Simulation summary

Pd (space group Fm-3m), nitrogen at an interstitial site (Nᵢ), most stable site without zero-point energy, N next to 4 Pd
functional: r²SCAN
remark: run without spin, though r2SCAN would give the crystal moments
d_min(N-Pd): 1.88 angstrom
shortest distance from N to any Pd site of the undistorted host lattice: 1.69 angstrom